Simulation summary

formula; space group; case; method; remark; result; experimental value
Mo4 Ta1 W1; Cmmm; -3% biaxial strain parallel to (010), zero out-of-plane strain; HSE06 hybrid DFT; -; "N(E) within ~0.2 eV of EF 0.384 states/eV per atom; elastic strain energy 67.27 meV/atom; average in-plane normal stress (+ tensile, − compressive) -24.09 GPa"; -
Cu2CaGeSe4; I-42m; -; OFR2; -; atomic volume 23.5 Å³/atom; -
Ba2CaSbBr2Cl; P4/mmm; on the lattice of Sr2CaSbBr2Cl; r2SCAN meta-GGA; -; "average nearest-neighbor distance 3.121 Å; average nearest-neighbor distance at the 6-coordinate Ba site 3.141 Å"; -
NiAs-type barium oxide; P6_3/mmc; -; HSE06 hybrid DFT; -; calculated band gap 3.77 eV; BaO (rocksalt, Fm-3m): band gap = 4.0 eV
Ca1 H4 K1 Rb1; I4mm; -; HSE06 hybrid DFT; without LO-TO splitting; maximum zone-center phonon frequency (no LO-TO splitting) 1195 1/cm; -
Hg2 Li2 Se1 Te1; C2/m; -; DFT-LDA; doubtful: it includes the strain energy of another functional's geometry; ΔEf -0.55 eV/atom; -
Ag1 Al3 Au1 Sr1; P6_3/mmc; -; HSE06 hybrid DFT; -; "polycrystalline longitudinal elastic wave velocity vl 4.669 km/s; transverse elastic wave velocity in the polycrystal 2.711 km/s; Debye temperature from elastic constants 329.2 K"; -
C1 Mo2 N3 Ta2; Pmm2; -; GGA-PBEsol; -; "min. optical phonon freq. at Γ (imag. as negative) 131.0 1/cm; electron-phonon coupling strength λ 0.543; electron mean free path at 300 K 6.626 nm"; -
GaN; P63/mmc; -; GGA-PBEsol; -; "modulus of rigidity (Hill average) 53.20 GPa; Hill Young's modulus EH 147.7 GPa; total energy per atom referenced to the wurtzite (B4) structure 574.2 meV/atom; Poisson's ratio (Voigt–Reuss–Hill average) 0.388"; "GaN (P63mc): Young's modulus = 295 GPa (nanoindentation); GaN (hexagonal, P63mc): shear modulus = 121 GPa (Voigt average of measured single-crystal stiffnesses); GaN (wurtzite, P63mc): Poisson's ratio = 0.23"
Ge2 Nb1 Si2 Ti1; C2; -; MS-B86bl; -; atomic volume 15.1 Å³/atom; -
two-layer pseudowollastonite (calcium metasilicate); C2/c; under uniaxial strain of +2.4% in the [001] direction, other dimensions fixed; r2SCAN+D3(BJ)-ATM; -; calculated band gap 5.35 eV; -
SrSnF6; P312; -; WC; -; atomic volume 17.6 Å³/atom; -
BiSbNb2O8; I-4; -; r2SCAN meta-GGA; -; electron band mass 0.95 m₀; -
Cd5 Se2 Te3; R3m; -; DFT-LDA; -; ΔEf -0.42 eV/atom; -
Ca2MgVO4; Cmmm; -; HSE06 hybrid DFT; not the ground state; magnetic moment per atom 0.38 Bohr magnetons per atom; -
Hf2TaW2N5; P3m1; -; DFT-LDA; -; atomic volume 10.6 Å³/atom; -